Calculated properties

Calculations on a surface Co atom (bonded to 9 Co, and to B of the adsorbate; level with the adsorbate-free surface's top heavy atom) beside the adsorbed product of the step B2H6 → H* + B2H5* (B2H6 dissociates at its B-H bond) on bare Co(0001) (coverage 1.19 per nm²) with r2SCAN ΔSCF on r2SCAN+rVV10 geometries (remark: its lab check passed, but had no case like this; the product may have lower forms; about the mean of a spin-split line) yield a Co 2p3/2 binding energy shift relative to the substrate peak of -0.05 eV, an initial-state contribution to the Co 2p3/2 core-level shift relative to the substrate peak of -0.09 eV and a Co 2p3/2 core-level shift from the substrate line (final-state part only) of 0.04 eV.